Computed values

Formula  Space group  Case  Functional  Remark  Result
orthorhombic NiIrY2  Amm2, orthorhombic  (010) slab, film thickness 11.6 Å  TM  -  electronic DOS in a window of about ±0.2 eV centered on the Fermi energy 0.731 states/eV per atom
tetragonal WGe2  I4/mmm, tetragonal  (101) slab, film thickness 15.3 Å  TASK  -  electronic DOS in a window of about ±0.2 eV centered on the Fermi energy 0.354 states/eV per atom
rhombohedral Au3RhCa4  R-3m, rhombohedral  -  PBEsol  -  electronic DOS in a window of about ±0.2 eV centered on the Fermi energy 0.488 states/eV per atom; Hill-averaged shear modulus GH 25.61 GPa; E_Hill 67.39 GPa; elastic stiffness coefficient c11 99.36 GPa; elastic stiffness coefficient c12 44.60 GPa; elastic stiffness coefficient c13 40.18 GPa
orthorhombic MoTa2Zr2C5  Imm2, orthorhombic  (010) slab, film thickness 4.5 Å  r²SCAN+rVV10  doubtful  electronic DOS in a window of about ±0.2 eV centered on the Fermi energy 0.311 states/eV per atom
YbPd2Si  -  (010) film, about 10 Å thick, with Au for the outermost Pd  PBEsol  doubtful: the average over energy may be far from the value at the Fermi level itself, and can even change the other way  electronic DOS in a window of about ±0.2 eV centered on the Fermi energy 2.667 states/eV per atom
NbPt  -  (100) film, about 9 Å thick, with V for the outermost Nb  LDA (VWN)  -  electronic DOS in a window of about ±0.2 eV centered on the Fermi energy 1.201 states/eV per atom; spin polarization ratio near the Fermi energy -8.65 %; highest spin moment of any atom 0.270 μ_B
tetragonal Mo3VTa2  P4/mmm, tetragonal  (110) slab, film thickness 8.9 Å  LDA  -  electronic DOS in a window of about ±0.2 eV centered on the Fermi energy 0.900 states/eV per atom
hexagonal CuRu  P-6m2, hexagonal  -  r²SCAN+rVV10  -  electronic DOS in a window of about ±0.2 eV centered on the Fermi energy 1.184 states/eV per atom; ⟨vF⟩ 3.785 10⁵ m/s
monoclinic Ag3Au8  C2/m, monoclinic  (100) slab, film thickness 13.2 Å  r²SCAN+SOC  -  electronic DOS in a window of about ±0.2 eV centered on the Fermi energy 0.262 states/eV per atom
tetragonal Ir5Mo4Mg  P4/mmm, tetragonal  (110) slab, film thickness 3.9 Å  PBEsol  -  electronic DOS in a window of about ±0.2 eV centered on the Fermi energy 0.961 states/eV per atom
orthorhombic Rh5Sc6Ge  Immm, orthorhombic  (001) slab, film thickness 20.5 Å  PBEsol  -  electronic DOS in a window of about ±0.2 eV centered on the Fermi energy 0.577 states/eV per atom
Ca3Ni4In4  -  (001) film, about 8 Å thick (on the ordered crystal's own axes), with Tl for the outermost In  SG4  -  electronic DOS in a window of about ±0.2 eV centered on the Fermi energy 0.761 states/eV per atom
orthorhombic InMg5  Amm2, orthorhombic  (100) slab, film thickness 4.8 Å  r2SCAN  doubtful  electronic DOS in a window of about ±0.2 eV centered on the Fermi energy 0.600 states/eV per atom
tetragonal Ga2HfY2  P4/mbm, tetragonal  (100) slab, film thickness 10.9 Å  PBEsol  -  electronic DOS in a window of about ±0.2 eV centered on the Fermi energy 1.106 states/eV per atom
TiNaS2  -  (11-20)-cut slab, ~10 Å thick, outermost Na replaced by Li  PBEsol  doubtful: the cells may be in different spin or electronic states, so their differences needn't come from the stated change  electronic DOS in a window of about ±0.2 eV centered on the Fermi energy 0.526 states/eV per atom
hexagonal CuSrGe  P-6m2, hexagonal  (11-20) slab, film thickness 8.3 Å  r2SCAN  -  electronic DOS in a window of about ±0.2 eV centered on the Fermi energy 0.828 states/eV per atom
RuAl8  -  (100) film, about 13 Å thick ({110} on the underlying cubic axes), with Ga for the outermost Al  r2SCAN  -  electronic DOS in a window of about ±0.2 eV centered on the Fermi energy 0.404 states/eV per atom
tetragonal Ga2Ni5Fe  I4/mmm, tetragonal  -  HSE06  -  electronic DOS in a window of about ±0.2 eV centered on the Fermi energy 0.300 states/eV per atom; spin polarization ratio near the Fermi energy -10.01 %; highest spin moment of any atom 3.517 μ_B
La3In2Ga2  C2/m  (010) surface, 4.1 Å film  optB88-vdW  -  electronic DOS in a window of about ±0.2 eV centered on the Fermi energy 1.160 states/eV per atom
trigonal Al4CuAg2Ir  P3m1, trigonal  (11-20) slab, film thickness 10.5 Å  r²SCAN-L  doubtful: the cells may differ in a second way, such as a distortion that only some of them made, so their differences needn't come from the stated change  electronic DOS in a window of about ±0.2 eV centered on the Fermi energy 0.351 states/eV per atom
AlTiSiN  P63mc  -  LDA  -  electronic DOS in a window of about ±0.2 eV centered on the Fermi energy 0.603 states/eV per atom
trigonal AlAg2Y3  P-3m1, trigonal  (10-10) slab, film thickness 4.4 Å  rev-vdW-DF2  -  electronic DOS in a window of about ±0.2 eV centered on the Fermi energy 1.210 states/eV per atom
tetragonal FeSrBa2O6  I4/m, tetragonal  (100) slab, film thickness 8.8 Å  PBEsol  -  electronic DOS in a window of about ±0.2 eV centered on the Fermi energy 0.392 states/eV per atom; spin polarization ratio near the Fermi energy -34.33 %; highest spin moment of any atom 2.281 μ_B
tetragonal Ir2TiScLa  I-4m2, tetragonal  (100) slab, film thickness 8.5 Å  TM  -  electronic DOS in a window of about ±0.2 eV centered on the Fermi energy 0.973 states/eV per atom
orthorhombic AlPtCa  Pbcm, orthorhombic  (010) slab, film thickness 7.5 Å  HSE06  doubtful  electronic DOS in a window of about ±0.2 eV centered on the Fermi energy 0.399 states/eV per atom
CaPtSiGe2  I4mm  -  MVS  -  electronic DOS in a window of about ±0.2 eV centered on the Fermi energy 0.298 states/eV per atom
monoclinic Cr2Y2C3  C2/m, monoclinic  (010) slab, film thickness 5.0 Å  PBEsol  -  electronic DOS in a window of about ±0.2 eV centered on the Fermi energy 0.615 states/eV per atom
Ti2CoZn  P4/mmm  (110) surface, 4.2 Å film  HISS  -  electronic DOS in a window of about ±0.2 eV centered on the Fermi energy 0.653 states/eV per atom
rhombohedral PdPt2Ge4  R-3m, rhombohedral  -  GAM  -  electronic DOS in a window of about ±0.2 eV centered on the Fermi energy 0.350 states/eV per atom
rhombohedral Pt3Te8  R-3, rhombohedral  (0001) slab, film thickness 3.6 Å  r2SCAN  doubtful  electronic DOS in a window of about ±0.2 eV centered on the Fermi energy 0.349 states/eV per atom
Fe2O3  -  (100) film, about 10 Å thick, with Co for the outermost Fe  r2SCAN  doubtful: the cell isn't fully relaxed  electronic DOS in a window of about ±0.2 eV centered on the Fermi energy 0.226 states/eV per atom; spin polarization ratio near the Fermi energy -95.11 %; highest spin moment of any atom 3.888 μ_B
rhombohedral Zr2MgN  R3m, rhombohedral  (11-20) slab, film thickness 8.2 Å  HSE06  -  electronic DOS in a window of about ±0.2 eV centered on the Fermi energy 0.586 states/eV per atom